Computed values

| Compound | Symmetry | Case | Functional | Remark | Result |
|---|---|---|---|---|---|
| bare monoclinic HfO2(001) | - | ordered monolayer of the thiol C6HF5S (R-SH → RS* + H*, R = pentafluorophenyl, H* on a surface anion) | optB88-vdW on rev-vdW-DF2 geometries | this kind of calculation missed its lab check; at one density or more, includes a rearrangement of the surface; at one density or more, the reference surface relaxed to a lower form | surface density that minimises the energy per adsorbed molecule (1.9, 2.53 and 3.79 compared) 1.90 molecules/nm² |
| bixbyite diindium trioxide | Ia-3 | Te_O, net spin moment: 1 μB for charge +3, 0 μB for charge +2, metastable defect configuration for charge +2 | r2SCAN | it has rearranged away from the named sites; one charge is never the lowest (negative U); from an extrapolated curve; such barriers missed their lab check, and real ones can be far lower | ΔE_b for electron capture, q = +3 (classical, from potential energy curves along the configuration coordinate) 0.01 eV; electron capture barrier from Marcus theory (initial charge state +3) 0.01 eV |
| baddeleyite (zirconium(IV) oxide) | - | F_O-Hf_Zr, charge state 0, total spin 1/2, O site with CN = 3 (avg. O–Zr 2.09 Å), point group ≈ C1 | PBEsol on HSE06 geometries | - | total net spin on fluorine atoms 0.04 electrons; total net spin on hafnium atoms 0.00 electrons; total net spin on oxygen atoms 0.28 electrons; total net spin on zirconium atoms 0.68 electrons |
| Ta at the Σ5 symmetric tilt grain boundary on the (310) plane with [001] tilt axis in fcc Ir | - | solute swapped for an Ir atom 2.9 Å from the plane of the boundary, one per 0.94 nm² of boundary area | r2SCAN | this method missed its lab check | E_seg relative to a substitutional site in bulk Ir (negative if bound) 0.12 eV |
| gaseous TaHF3 | - | name: trifluorohydridotantalum | G0W0@ωB97X-D3(BJ)//ωB97X-D3(BJ) | not checked against measurements | binding energy of the occupied level numbered 7 from the HOMO, degenerate sets counted once 16.7 eV; binding energy of the occupied level numbered 8 from the HOMO, degenerate sets counted once 17.5 eV; binding energy of the occupied level numbered 9 from the HOMO, degenerate sets counted once 36.3 eV; binding energy of the occupied level numbered 10 from the HOMO, degenerate sets counted once 37.1 eV |
| single Nb adatom at a close-packed step of Cu(100) | - | - | PBEsol | the same calculation in r2SCAN+rVV10 missed its lab check on metal adatoms; the adatom is metastable, as it's lower once it enters or rearranges the surface; functionals disagree on its spin | adsorption energy at the step foot, relative to the free atom (negative = bound) -5.241 eV |
| hydrogen interstitial defect in a-In-Ti-O, In/Ti = 5/1 | - | -1 charge state, H–In bond lengths 1.80 Å and 2.08 Å, shortest H···O distance 2.67 Å | r2SCAN | a learned potential made the glass; this method's wavenumbers just missed their lab check | largest harmonic wavenumber of the hydrogen vibrations 1542 cm⁻¹; Bader charge of the hydrogen atom -0.41 e |
| gaseous Ru(CO)2(NH3) | - | name: amminedicarbonylruthenium | binary-encounter-Bethe (BEB) theory on G0W0 levels//ωB97X-D3(BJ) | not checked against measurements | peak total electron-impact ionisation cross-section 17.8 Å²; E(σ_max) for electron-impact ionization 78 eV |
| bare ZnO(10-10) in the wurtzite structure | - | ordered monolayer of the carboxylic acid C13H23F3O2 (R-COOH → RCOO* + H*, R = 12,12,12-trifluorododecyl, H* on a surface anion), coverage 3.98 molecules nm⁻², 2 per surface cell | r2SCAN+rVV10 on rev-vdW-DF2 geometries | this kind of calculation missed its lab check; such changes were mostly too negative | WF shift vs. uncoated substrate (flat-band vacuum-level step) 0.70 eV |
| gas-phase dissociative electron attachment e⁻ + WOCl4(thf) → WCl4(thf)⁻ + O | - | thf: tetrahydrofuran | ωB97M-V//ωB97X-D3(BJ) | not checked against measurements; far from the other functionals | thermochemical threshold at 0 K 3.65 eV |
| transition state of the gas-phase protolysis NiCp(NO) + CH3OH → Ni(CH3O)(NO) + CpH | - | along the singlet reaction coordinate | ωB97X-D3(BJ) | spin-contaminated | interatomic distance R(H-C) of the incipient bond 1.28 angstrom; H–C Mayer bond order (forming bond) 0.60 |
| MoN (molybdenum mononitride) | Pnma | Pd_N | r2SCAN | not checked against measurements; the perfect host can distort, which makes this less sure | E_sol(Pd) vs. bulk Pd and N2 6.14 eV |
| gas-phase addition MoO2Cl2 + SiCl(CH3)3 → MoO(Si(CH3)3(O))Cl3 | - | - | transition-state theory with Eckart tunneling on ωB97M-V//ωB97X-D3(BJ) | not checked against measurements; may be far slower at low pressure | log₁₀ of the second-order rate constant (cm³ molecule⁻¹ s⁻¹) in the infinite-pressure limit at 100 °C -28.0; log₁₀ of the second-order rate constant (cm³ molecule⁻¹ s⁻¹) in the infinite-pressure limit at 200 °C -25.4; log₁₀ of the second-order rate constant (cm³ molecule⁻¹ s⁻¹) in the infinite-pressure limit at 300 °C -23.7; log₁₀ of the second-order rate constant (cm³ molecule⁻¹ s⁻¹) in the infinite-pressure limit at 400 °C -22.4 |
| Si–Si scission by NH2O⁻(aq) at Si(OH)F-Si in a Si(100) cluster model (edge site, H-terminated Si10 cage) | - | 3 additional explicit water molecules, 1 M etchant, associative mechanism | ωB97M-V/C-PCM//B3LYP-D4 | this method missed its lab check; the change with temperature is unreliable | log10 of the Eyring rate constant per bond (s⁻¹) at 80 °C and 1 M etchant 8.6 |
| Si(110) with an on-top H monolayer (one per top Si) plus an additional 0.8 HCl per nm² | - | recoil ejection of SiH2 from the surface, T = 0 K, supercell area 1.25 nm², outward normal recoil of the whole SiH2 species, with its Si atom 1.36 Å deeper than the topmost atom and 2 Si–Si bonds to the surface | r2SCAN | - | mean length of the Si-Si bonds anchoring it to the surface, before the kick 2.37 angstrom; mean d_Si-H within the group before the kick 1.49 angstrom; summed Bader atomic charges of the moiety before the momentum kick 0.11 e |
| ScAl | Pm-3m | vacancy-mediated Re diffusion, initial Re substitution on the Sc sublattice with an Sc vacancy, most stable pair places Re on an Al site, chemical-potential bounds set by the pure elements or zero vacancy formation energy, no other compounds considered | r2SCAN | this method missed its lab check; diffusion in real samples may be far faster | activation energy of diffusion with equilibrium vacancies, Sc-rich 2.47 eV; activation energy of diffusion with equilibrium vacancies, Al-rich 1.48 eV |
| Pt at the coincidence-lattice interface between Cu(111) and Si-terminated 3C-SiC(111) | - | one solute per 0.72 nm² of interface, lattice-matched at 13:9 surface cells with a 13.9° twist, mismatch strain of -1.4% and -1.4% taken up by SiC | r2SCAN | not checked against measurements; an idealized interface, with no sites tried inside the SiC; the conductor would break within itself first | free-surface segregation energy of a solute from a substitutional site in bulk Cu to the Cu fracture surface (negative if bound) -0.17 eV |
| Si52N56H16 model of Si-rich a-SiN:H with 13% hydrogen content | - | reaction Si-Si + H2 → Si-H + H-Si of one molecule with one Si-Si bond, at one 2.37 Å bond picked as typical, with the attacked Si bonded to 2 N and 2 Si, and the leaving Si to 1 H, 2 N and 1 Si at angles of 100°, 114° and 119° to the bond | PBE0-D3(BJ) on r2SCAN+rVV10 geometries | the glass is a bond-switching model; the highest of 2 saddles; a higher saddle may lie on the way | calculated Γ-point band gap of the cell at the transition state 3.34 eV |
| non-crystalline In–Ga–Zn oxide with [In]:[Ga]:[Zn] = 2:1:1 | - | In atom (bonded to 7 O; 3.90 Å from the defect) at an O vacancy holding one H (charge -1; as H on metal; the missing O was bonded to 1 In, 2 Ga and 1 Zn; nearest metals Ga at 1.6 Å, Ga at 1.6 Å, Zn at 2.1 Å, In at 2.1 Å and In at 3.7 Å) | r2SCAN | not checked against measurements; a learned potential made the glass; it may ionize in a larger cell; metals trap two of the electrons, and in HSE06 such forms are almost never as stable as charge +1; without the cell's charged background, about 0.2 eV higher per unit of positive charge; with the core hole its sign may differ | initial-state In 1s core-level shift (CLS) from the mean In binding energy in the defect-free film 0.00 eV; initial-state ΔBE(In 1s) vs. the same atom without the defect -0.14 eV |
| diamond (carbon) | - | Ca_C, zero net charge | r2SCAN | rough, as its electronic state depends on the k-points | radial distance R of the 2 nearest C atoms from Ca 1.84 angstrom; Ca–C distance (3rd to 4th nearest C atoms) 2.06 angstrom |
| zirconium at the coincidence-lattice interface of ruthenium (0001) with the nitrogen-terminated (111) face of TiN | - | substitution at the most open Ru site, coverage one solute per 1.01 nm², 16 and 13 surface cells matched, relative rotation 13.9°, TiN strained 0.3% and 0.3% | r2SCAN | not checked against measurements; an idealized interface, with no sites tried inside the TiN | E_seg relative to a substitutional site in bulk Ru (negative if bound) -0.19 eV |
| amorphous oxide of In and Zn in the atomic ratio 5:1 | - | Zn atom (bonded to 4 O; 2.46 Å from the defect) at interstitial H (charge +1; as a hydroxyl; nearest metals Zn at 2.5 Å, Zn at 2.5 Å, In at 2.7 Å, In at 2.7 Å and In at 2.8 Å) | HSE06 on r2SCAN geometries | such values missed their lab check; a learned potential made the glass | ⁶⁷Zn quadrupolar coupling constant C_Q 23.9 MHz |
| reactant complex of the gas-phase ligand exchange Nb(N(CH3)2)5 + AlH(CH3)2 → NbH(N(CH3)2)4 + Al(N(CH3)2)(CH3)2 | - | spin multiplicity 1 | ωB97X-D3(BJ) | - | d(Nb–N) for the bond broken by the reaction 2.33 angstrom; Nb–N Mayer BO (bond cleaved in the reaction) 0.40; d(Al–H) for the bond broken by the reaction 1.61 angstrom; Al–H Mayer BO (bond cleaved in the reaction) 0.94; d(Nb–H) for the bond formed by the reaction 3.79 angstrom; bond order (Mayer) of the Nb–H bond formed on going from reactants to products 0.00 |
| Mo_Si at the CoSi2(111)/Ru(0001) coincidence interface (Si-terminated CoSi2) | - | 1 solute per 0.86 nm², 7:13 surface unit cell match, twist angle 5.2°, Ru strain 2% and 2% | RPBE | the same calculation in r2SCAN missed its lab check; an idealized interface, with no sites tried inside the Ru; the conductor would break within itself first | Rice-Wang change in cleavage work per impurity atom (negative when embrittling), impurity left on the CoSi2 side of the cleaved interface -0.28 eV |